Crystal & Symmetry & System & Theory & Remark & Result & measured \\
\hline
HfMo2 & P63/mmc & - & r2SCAN+rVV10 & - & bulk modulus K 208 GPa & - \\
InAl7N8 & Cm & - & r2SCANh & - & optical permittivity ε$_{opt}$ 4.35; min ω$_{opt}$(Γ) 149 cm-1; highest Γ-point phonon frequency including LO–TO splitting 895 cm-1 & - \\
Li$_{5}$NbO$_{5}$ (lithium niobium oxide) & P$\bar{1}$ & (1 1 $\bar{1}$) face & r²SCAN & - & surface energy σ 0.6 J/m² & - \\
Pd$_{4}$SnSb$_{3}$ (palladium tin antimonide) & Imm2 & - & isotropic Eliashberg theory in r2SCAN & - & T$_{c}$ obtained from the isotropic Eliashberg equations with the r²SCAN functional 0.5 K & - \\
SrIrSi$_{3}$ (strontium iridium silicide) & I4mm & - & r²SCAN & - & formation energy per atom -0.6 eV atom⁻¹ & - \\
rock-salt BaPo & - & - & HSE06, with r2SCAN's spin-orbit correction & - & calculated band gap energy E$_{g}$ of the photodiode material 1.34 eV & - \\
MnRhZn6 & Fm-3m & - & r²SCAN & - & total magnetic moment per atom 0.0 μ_B/atom & - \\
Cu$_{2}$InGaS$_{4}$ (copper indium gallium sulfide) & I$\bar{4}$2m & (0 0 1) face & r²SCAN & - & surface energy σ 0.4 J/m² & - \\
Cu$_{2}$TiSe$_{3}$ (copper titanium selenide) & C2/m & - & AMSET without the carriers' screening of phonons (r2SCAN's bands fitted to HSE06's, with spin-orbit coupling) & - & μ$_{n}$ at 600 K from AMSET 21 cm²/Vs; maximum n-type power factor at 600 K (AMSET) 18.3 μW/(cm K²); Seebeck coefficient calculated with AMSET at 600 K and an electron concentration of 10¹⁹ cm⁻³ -441 μV K⁻¹; peak n-type ZT at 600 K with an assumed lattice thermal conductivity 0.80; second-best-axis μ$_{n}$ at 600 K computed with AMSET 19 cm²/Vs; polar optical phonon scattering rate of electrons in the pure crystal at 600 K 71.4 per ps & - \\
CoGa$_{2}$Al$_{6}$ intermetallic & P$\bar{1}$ & - & r²SCAN & - & formation energy per atom -0.1 eV atom⁻¹ & - \\
Ta$_{2}$Cu intermetallic & I4/mmm & - & r2SCAN, for the best-conducting or the mean polarisation & above a zero of ε1 at 2.11 eV that is too damped to count & lowest plasmon energy for the most conductive or the average polarisation 19.99 eV & - \\
AlSiO$_{3}$ & P$\bar{3}$1m & - & r2SCAN0 & - & V/N 11 Å3/atom & - \\
CsCuHfTe3 & Cmcm & - & HSE06 & - & calculated E$_{gap}$ 0.4 eV & - \\
VAl intermetallic & P4/mmm & (2 0 1) face & r²SCAN & - & surface energy σ 1.9 J/m² & - \\
Na2Ge2S5 & Cmcm & - & HSE06 & - & calculated E$_{gap}$ 3.7 eV & - \\
NiIn2GeO6 & P21/c & - & Meep, on r2SCAN+U with the gap of HSE06 & - & wire-grid extinction ratio (ER) at λ = 248 nm 6.7 dB; transmittance of the wire-grid polariser at a wavelength of 248 nm 78 % & - \\
Mg2Sn3O8 & P63mc & - & Boltzmann equation in the hybrid HSE06 & - & ratio of coherences' conductivity κ$_{C}$ to total lattice thermal conductivity at 300 K (Boltzmann equation, HSE06) 3.53 %; κ$_{L}$ anisotropy (max/min) at 300 K from the HSE06 phonon BTE 2.07; LTC in the most thermally resistive direction at 300 K from the phonon Boltzmann equation at the HSE06 level 6.61 W/(m·K); avg. phonon linewidth/frequency (300 K, BTE, HSE06) 1.34 %; orientationally averaged κ$_{ph}$ at T = 300 K from the BTE with HSE06 force constants 11.31 W/(m·K); HSE06 mean lattice thermal conductivity κ$_{lat}$ at 300 K including boundary scattering in 20 nm grains 3.34 W/(m·K) & - \\
Mg2PdIn & F-43m & (331) surface & r²SCAN & - & surface energy σ 0.8 J/m² & - \\
CaSnO3 & R-3 & temperature: 300, grain: 20 & PBEsol & - & lattice thermal conductivity κ$_{l}$ parallel to c at T = 300 K from Boltzmann transport calculations with the PBEsol functional 8.44 W/(m·K) & CaSnO3 (Pnma): thermal conductivity 0.0302 W/(cm K) (ceramic, 317.9 K, sample density 5.08 g/cm3, water absorption 0.57%, longitudinal heat flow) \\
Au$_{2}$SiO$_{3}$ & Cmcm & - & r²SCAN & - & V/N 15 Å3/atom & - \\
Ag8Se & I4/mmm & - & r2SCAN+rVV10 & - & G 26 GPa; Young's modulus 72 GPa & - \\
Y$_{2}$AsO & Pmmn & - & r2SCAN, from the Fermi surface & - & average plasma frequency 2.23 eV & - \\
Cu$_{2}$CdSiTe$_{2}$S$_{2}$ & C2 & - & r2SCAN+rVV10 & - & G 26 GPa; Young's modulus 70 GPa & - \\
Cd$_{2}$OSe & I$\bar{4}$2d & - & HSE06 with spin-orbit coupling where it matters, at 300 K & - & valence-band DOS effective mass m$_{d}$* from HSE06 1.88 mₑ & - \\